{"formula": "GaAlAs2 (space group P-4m2) in which Si replaces 3.12% of the Ga atoms (3.4×10²⁰ cm⁻³)", "case": "neutral dopants arranged periodically in an ordered alloy, fixed undoped r2SCAN cell, without spin-orbit interaction", "xc": "LAK on r2SCAN geometries", "remark": "not checked against measurements; the sampled k-points may miss some valleys", "E_F relative to the CB edge (undoped host, equal number of excess electrons, jellium countercharge) [eV]": 0.313}
{"formula": "GaP (gallium phosphide)", "case": "defect pair of a Zn dopant on a Ga site and a missing P atom, ground-state structure at each charge state q", "xc": "r2SCAN meta-GGA", "remark": "not checked against measurements", "acceptor level (0/−) above E_v [eV]": 1.21, "pressure coefficient of ε(0/-1) − E_V [meV/GPa]": -26, "pressure coefficient of the (0/-1) transition level relative to the conduction band, as depth below the CBM [meV/GPa]": 7}
{"formula": "amorphous In-Ga-O with In:Ga = 2:1", "case": "In atom (neighbours O at 2.14, 2.14, 2.19, 2.20 and 2.39 Å; H at 1.78 Å; nearest metal In at 2.97 Å; 1.78 Å from the defect) at interstitial H (charge -1; as H on metal; nearest metals In at 1.8 Å, In at 1.9 Å, In at 2.9 Å, In at 3.0 Å and Ga at 3.7 Å)", "xc": "r2SCAN meta-GGA", "remark": "not checked against measurements; a learned potential made the glass; usually not the lowest form at this charge; without the cell's charged background, about 0.2 eV higher per unit of positive charge; with the core hole its sign may differ", "initial-state contribution to the In 1s binding energy shift from the average over In atoms in the defect-free film [eV]": -0.21, "In 1s binding energy shift in the initial-state approximation, relative to the same atom without the defect [eV]": -0.50}
{"formula": "amorphous In-Ga-Zn oxide (In:Ga:Zn = 2:1:2)", "case": "O atom (bonded to 2 In, 1 Ga and 1 Zn; 2.91 Å from the defect) at interstitial H (charge +1; as a hydroxyl; nearest metals Zn at 2.5 Å, In at 2.6 Å, In at 2.7 Å, Zn at 2.9 Å and In at 3.1 Å)", "xc": "r2SCAN meta-GGA", "remark": "not checked against measurements; a learned potential made the glass; without the cell's charged background, about 0.2 eV higher per unit of positive charge; with the core hole its sign may differ", "initial-state contribution to the O 1s binding energy shift from the average over O atoms in the defect-free film [eV]": 0.13, "O 1s binding energy shift in the initial-state approximation, relative to the same atom without the defect [eV]": 0.06}
{"formula": "Ge(111) with a monolayer of H (one on each outermost Ge atom)", "case": "etch step (*Ge)SiF3 + HF(g) → *GeH + SiF4(g) (HF breaking the last Si-Ge back bond), simulation box with 1.25 nm² in-plane area", "xc": "transition-state theory on HSE06-D3(BJ)//r2SCAN+rVV10 with a ωB97M-V cluster correction", "remark": "r2SCAN+rVV10 missed its lab check on barriers", "base-10 logarithm of the reaction rate in s⁻¹ per unoccupied site, starting from the gaseous reactant at 1 Torr and 25 °C": -20.5, "base-10 logarithm of the reaction rate in s⁻¹ per unoccupied site, starting from the gaseous reactant at 1 Torr and 250 °C": -10.7, "base-10 logarithm of the reaction rate in s⁻¹ per unoccupied site, starting from the gaseous reactant at 1 Torr and 600 °C": -5.3, "log10(k/s⁻¹) for barrier crossing from the adsorbed state at 25 °C": -14.1, "log10(k/s⁻¹) for barrier crossing from the adsorbed state at 250 °C": -3.2}
{"formula": "C-type yttria", "case": "defect pair of a Si dopant on an Y site and a missing Y atom, charge -2, on the Y site with 6 O at 2.25 to 2.33 Å, atom: Si with 4 O at 1.64 to 1.69 Å, part of the defect", "xc": "PBEsol ΔSCF on r2SCAN geometries", "remark": "such values missed their lab check; the frozen core may make Si's shifts 10 to 20% too large", "Si 2p XPS chemical shift vs. Si on the Y site (q = +1) [eV]": -0.81}
{"formula": "adsorbate-free Ir (111) facet", "case": "F atom (bonded to Ta; 3.1 Å above the adsorbate-free surface's top heavy atom; one of 2 alike) of intact adsorbed TaF5, adsorbate coverage of 0.98 per nm²", "xc": "r2SCAN on r2SCAN+rVV10 geometries", "ground-state q_Bader(F) [e]": -0.64, "final-state partial charge on F from Bader analysis, including the charge of the core hole [e]": 0.03, "number of electrons gained by the adsorbate on core-hole formation from Bader analysis, which overestimates the charge transfer": 0.53}
{"formula": "Zr in place of one Mo atom 1.2 Å below the Si-terminated hexagonal MoSi2(10-11) surface", "xc": "r2SCAN+rVV10 on rescaled rev-vdW-DF2 geometries", "remark": "the same calculation in rev-vdW-DF2 missed its lab check on pure metals", "formation energy of substitutional Zr on the Mo site (referenced to the elemental solids) [eV]": -0.46, "segregation energy E_seg with respect to the same type of site at a depth of 4.6 Å (negative if this site is favoured) [eV]": -0.77}
{"formula": "tetragonal ordered Mg0.5Zn0.5Se", "sg": "P-4m2, tetragonal", "case": "Pt interstitial, chemically ordered alloy", "xc": "HSE06 hybrid DFT", "r_min(Pt–Se), charge state q = +2 [Å]": 2.56, "r_min(Pt–Se), charge state q = +1 [Å]": 2.31, "r_min(Pt–Zn), charge state q = 0 [Å]": 2.38}
{"formula": "OH-covered a-InGaZnO4 with 6.9 OH sites per nm²", "case": "reaction O-SnCl3* + H2O → O-SnCl2(OH)* + HCl (co-reactant's ligand exchange; following O-H* + SnCl4 → O-SnCl3* + HCl; the grafted Sn is bonded to one O and one OH of the surface), simulation box cross-sectional area: 1.16 nm2", "xc": "r2SCAN+rVV10", "remark": "not checked against measurements; one patch of a glass that a learned potential made", "ΔE from infinitely separated reactants to infinitely separated products [eV]": 0.25}
{"formula": "otherwise clean α phase of the c(4×4) reconstruction of GaAs(001)", "case": "reaction AsH3(g) + Cl* → AsH2* + HCl(g) (exchange with a surface group; the molecule's H atom bonds to the surface group's Cl atom, and the rest of the molecule stays on the surface) at a surface Ga atom, neighbouring As bonded to H, the block's central dimer, 1.28 nm² in-plane cell", "xc": "transition-state theory on HSE06-D3(BJ)//r2SCAN+rVV10", "remark": "not checked against measurements; a lower path may exist; the barrier may be largely the molecule's release from another site", "log₁₀ of the rate of crossing the barrier from the gas, per free site, in s⁻¹, at p = 1 Torr and T = 400 °C": -2.6, "log₁₀ of the rate of crossing the barrier from the gas, per free site, in s⁻¹, at p = 1 Torr and T = 550 °C": -1.5, "log₁₀ of the rate of crossing the barrier from the gas, per free site, in s⁻¹, at p = 1 Torr and T = 700 °C": -0.7, "log10(k/s⁻¹) from the adsorbed state at 400 °C": 1.9, "log10(k/s⁻¹) from the adsorbed state at 550 °C": 3.9, "log10(k/s⁻¹) from the adsorbed state at 700 °C": 5.4}
{"formula": "antipolar orthorhombic (Pbca) HfO2 with Nd on 6.25% of the cation sites and compensating vacancies on 1.56% of the O sites", "case": "clamped to the polar phase's (001) plane at -2% biaxial strain, in its own lowest orientation, one quasi-random Hf30Nd2O63 cell", "xc": "r2SCAN+rVV10", "remark": "not checked against measurements; 4f levels left out", "calculated energy band gap (counting any defect levels) [eV]": 4.0}
{"formula": "amorphous Ga-Zn-O with Ga:Zn = 1:5", "case": "Zn atom (bonded to 4 O; 2.81 Å from the defect) at an O vacancy holding one H (charge +1; as H on metal; the missing O was bonded to 1 Ga and 3 Zn; nearest metals Zn at 1.9 Å, Ga at 2.0 Å, Zn at 2.0 Å, Zn at 2.4 Å and Zn at 3.1 Å)", "xc": "r2SCAN meta-GGA", "remark": "not checked against measurements; a learned potential made the glass; without the cell's charged background, about 0.2 eV higher per unit of positive charge; with the core hole its sign may differ", "initial-state contribution to the Zn 1s binding energy shift from the average over Zn atoms in the defect-free film [eV]": 0.15, "Zn 1s binding energy shift in the initial-state approximation, relative to the same atom without the defect [eV]": 0.07}
{"formula": "cubic Ta (tantalum)", "sg": "Im-3m, cubic", "case": "Br bound to a monovacancy, vacancy creation plus Br insertion from a Br2 gas reservoir, Br–Ta coordination number 11", "xc": "r2SCAN meta-GGA", "remark": "not checked against measurements", "solution energy without ZPE correction [eV]": 2.03, "ZPE-corrected solution energy [eV]": 2.04}
{"formula": "amorphous In-Ga-Zn-O (In:Ga:Zn = 3:2:1)", "case": "O atom (bonded to 2 In and 2 Ga; 2.80 Å from the defect) at interstitial H (charge -1; as a hydroxyl; nearest metals Ga at 2.5 Å, Ga at 2.6 Å, Ga at 2.6 Å, In at 2.8 Å and In at 2.8 Å)", "xc": "r2SCAN meta-GGA", "remark": "such values missed their lab check; a learned potential made the glass; it may ionize in a larger cell; metals trap two of the electrons, and in HSE06 such forms are almost never as stable as charge +1; includes a lasting rearrangement of the glass", "oxygen-17 quadrupolar coupling C_Q [MHz]": -2.29, "η_Q": 0.26}
{"formula": "Si(001)-2×1 with all other surface sites capped by H", "case": "band of the antisymmetric deformation of SiH3 bonded to Si (4 modes per cell) at the reacting site after the step Si2H6(g) → SiH3* + SiH3* (at the two atoms of one dimer (bare Si and bare Si)), computational cell 2.4 nm² in area", "xc": "r2SCAN+rVV10", "remark": "not checked against measurements; the product may have lower forms", "out-of-plane IR intensity per cell [km/mol]": 4.7}
{"formula": "gas-phase protolysis SiH(CH3)3 + CH3C(O)OH → Si(CH3)3(OC(CH3)(O)) + H2", "xc": "PBE0-D3(BJ)//ωB97X-D3(BJ)", "remark": "the same calculation in ωB97M-V missed its lab check on activation energies", "enthalpy barrier at 298 K with respect to the free reactants on the singlet potential energy surface [kJ/mol]": 99.3}
{"formula": "GaN (gallium nitride)", "case": "Au dopant on a Ga site, charge +1, spin 3/2, about C3v symmetry, nucleus: Ga with 4 N at 1.94 to 1.96 Å, 3.23 Å from the atom with the most spin, mean of 3 alike", "xc": "r2SCAN on HSE06 geometries", "C_Q(⁶⁹Ga) [MHz]": 10.8, "Voronoi spin population of the atom [electrons]": 0.002}
{"formula": "2H-MoSe2 (P63/mmc) with a substitutional P_Se density of 3.2×10²⁰ cm⁻³ (1% of the Se sublattice)", "case": "non-SOC calculation, bulk layered phase, ordered array of charge-neutral dopants, undoped lattice constants from r2SCAN+rVV10", "xc": "r2SCAN on r2SCAN+rVV10 geometries", "remark": "not checked against measurements; the mass is rough, as the band is strongly mixed", "doped-to-undoped band velocity ratio at the Fermi surface, corrected for supercell band folding": 0.89}
{"formula": "SiO2 (amorphous, surface OH: 4.1 nm⁻²)", "case": "band of the O-H stretch of hydrogen-bonded OH bonded to Si (mixed with the O-H stretch of weakly hydrogen-bonded OH bonded to Si; the higher in wavenumber of 2 such; one mode per cell) at the reacting site before the step O-H* + O-Si(nPr)Cl2* → (O)2Si(nPr)Cl* + HCl (earlier: Si(nPr)Cl3 binds at O-H and loses Cl as HCl), computational cell 1.5 nm² in area", "xc": "rev-vdW-DF2", "remark": "such values missed their lab check in r2SCAN+rVV10; one small patch, and a learned potential made the glass", "harm. freq. [cm^-1]": 3579}
{"formula": "(0001) face of hexagonal-phase La2O3 after hydroxylation, with OH at an areal density of 10.0 nm⁻²", "case": "surface O atom (bonded to H and 2 La, and to Hf of the adsorbate; 0.2 Å above the adsorbate-free surface's top heavy atom) beside the adsorbed product of the step O-Hf(NEtMe)3* + H2O → O-Hf(NEtMe)2(OH)* + HNEtMe (earlier: Hf(NEtMe)4 binds at O-H and loses NEtMe as HNEtMe), adsorbate coverage of 0.83 per nm²", "xc": "r2SCAN ΔSCF on r2SCAN+rVV10 geometries", "remark": "its lab check passed, but had no case like this; one of several forms of this termination; the surface is metastable, as it has a lower form; the substrate's O line converged slowly; the product may have lower forms; a little less sure, as it converged slowly", "ΔBE(O 1s) vs. the substrate peak [eV]": 3.02, "final-state component of the O 1s CLS (referenced to the substrate line) [eV]": 1.33}
{"formula": "amorphous In-Zn-O with In:Zn = 2:1", "case": "Zn atom (bonded to 5 O; to 4 O without the defect; 3.13 Å from the defect) at interstitial H (charge -1; as a hydroxyl; nearest metals Zn at 2.4 Å, Zn at 2.6 Å, In at 2.7 Å, In at 2.8 Å and In at 2.8 Å)", "xc": "LAK on r2SCAN geometries", "remark": "such values missed their lab check; a learned potential made the glass; it may ionize in a larger cell; metals trap two of the electrons, and in HSE06 such forms are almost never as stable as charge +1; the sign means little, as η is near 1", "C_Q (e²qQ/h) of ⁶⁷Zn [MHz]": -30.2}
{"formula": "InP (indium phosphide)", "sg": "F-43m, cubic", "case": "ordered B-for-In substitution (1 per 8 In sites), cell formula In7BP8, SG F-43m, charge 0, tensile axis [111], other σ_ij = 0", "xc": "r2SCAN meta-GGA", "remark": "the structure may change to another form before the highest stress", "lateral strain ε_lat parallel to [1-10] at 5.3% axial extension [%]": -0.9, "lateral strain ε_lat parallel to [1-10] at 7.8% axial extension [%]": -1.2, "lateral strain ε_lat parallel to [1-10] at 10.3% axial extension [%]": -1.5, "lateral strain ε_lat parallel to [1-10] at 12.8% axial extension [%]": -1.7, "lateral strain ε_lat parallel to [1-10] at 15.3% axial extension [%]": -1.9, "lateral strain ε_lat parallel to [1-10] at 17.8% axial extension [%]": -2.1}
{"formula": "bare m-HfO2(001) surface", "case": "surface O atom (bonded to 2 Hf; level with the adsorbate-free surface's top heavy atom) beside reacted Ta(NMe2)5 (split into C8H24N4Ta (on Hf and O) and C2H6N (on Hf)), adsorbate coverage of 0.95 per nm²", "xc": "PBEsol ΔSCF on r2SCAN+rVV10 geometries", "remark": "its lab check passed, but had no case like this; the surface is metastable, as it has a lower form; includes a rearrangement of the slab; other products may be lower", "binding energy E_b of the oxygen 1s level with respect to the vacuum level of the surface without adsorbates (calibrated to one measured line) [eV]": 535.09, "ΔBE(O 1s) vs. the substrate peak [eV]": -1.09}
{"formula": "cubic RuSi (ruthenium monosilicide)", "sg": "Pm-3m, cubic", "case": "Sc dopant on a Si site, rich limits from the elemental reference phases or the onset of spontaneous vacancy formation, neglecting secondary compound phases", "xc": "RPBE on r2SCAN geometries", "remark": "not checked against measurements", "dissolution energy of Sc from bulk Sc (Ru-rich) [eV]": -1.21, "dissolution energy of Sc from bulk Sc (Si-rich) [eV]": -0.74}
{"formula": "amorphous Ga-Zn-O with Ga:Zn = 1:1", "case": "O atom (bonded to 2 Ga and 2 Zn; 2.66 Å from the defect) at an O vacancy with one H 4.0 Å away (charge -1; as H on metal; the missing O was bonded to 2 Ga and 2 Zn; the metals nearest to the vacant site are Ga at 1.3 Å, Zn at 1.8 Å, Zn at 2.1 Å, Zn at 3.2 Å and Zn at 3.4 Å)", "xc": "LAK on r2SCAN geometries", "remark": "such values missed their lab check; a learned potential made the glass; metals trap two of the electrons", "oxygen-17 quadrupolar coupling C_Q [MHz]": 2.63}
{"formula": "substrate-free HfO2 film 6 cation layers thick, cut parallel to the (001) plane of the monoclinic P21/c crystal", "case": "bare 2×1 supercell of 53 Å² with 1 Ti substituting for Hf, dopants in the surface cation layer", "xc": "r2SCAN on r2SCAN+rVV10 geometries", "remark": "the same calculation in r2SCAN+rVV10 missed its lab check; includes a lasting rearrangement of the host", "dopant segregation energy from the center of the film (negative when segregation is favored) [eV per Ti]": -0.865}
{"formula": "the gas-phase oxidative addition Rh(CH2CHCH2)(CO)2 + GeH4 → RhH(CH2CHCH2)(GeH3)(CO)2", "xc": "transition-state theory with Eckart tunneling on PW6B95-D3(BJ)//ωB97X-D3(BJ)", "remark": "the same calculation in ωB97M-V missed its lab check on rates; part of the path wasn't followed, so the barrier may be higher; may be far slower at low pressure", "log10 rate constant (cm3 molecule-1 s-1, 100 °C, high-P limit)": -16.6, "log10 rate constant (cm3 molecule-1 s-1, 200 °C, high-P limit)": -16.0, "log10 rate constant (cm3 molecule-1 s-1, 300 °C, high-P limit)": -15.6, "log10 rate constant (cm3 molecule-1 s-1, 400 °C, high-P limit)": -15.2}
{"formula": "rhombohedral perovskite LAO", "case": "C interstitial migration, path: the lowest for long-range travel, charge -2", "xc": "DFT (PBEsol)", "remark": "not checked against measurements", "activation barrier for hopping [eV]": 2.20}
{"formula": "a bilayer of α-In2Se3-type In2S3 (fourfold side up) on α-In2Se3-type In2S3 (fourfold side down) in AbBcA BaCcB stacking", "case": "at +4% biaxial strain, sites lettered from the bottom, anions in capitals", "xc": "HSE06 on r2SCAN+rVV10 geometries", "remark": "not checked against measurements", "ΔV (electrostatic potential averaged over atomic sites, top layer − bottom layer) [mV]": -38.4}
{"formula": "Al3Ti", "sg": "I4/mmm", "case": "free-standing 1.83 nm thick (112) film, D022 structure, 8 atomic layers, 300 K, current along [11-1]", "xc": "RPBE on rescaled r2SCAN geometries", "remark": "not checked against measurements; functionals differ widely on its moments", "Sharvin conductance per unit width with E_F shifted by -0.2 eV [G₀/nm]": 10.8, "Sharvin conductance per unit width with E_F shifted by -0.1 eV [G₀/nm]": 8.93, "Sharvin conductance per unit width with E_F shifted by +0.1 eV [G₀/nm]": 8.57, "Sharvin conductance per unit width with E_F shifted by +0.2 eV [G₀/nm]": 8.13}
{"formula": "monoclinic zirconium dioxide", "sg": "P21/c, monoclinic", "case": "defect pair of a Si dopant on a Zr site and a Si dopant on a Zr site, charge -1, spin 1/2, about C1 symmetry, nucleus: Si with 4 O at 1.64 to 1.67 Å, part of the defect, 5.87 Å from the atom with the most spin", "xc": "DD-PBE0 on HSE06 geometries", "remark": "this charge is never the stable one", "Voronoi spin population of the atom [electrons]": 0.000}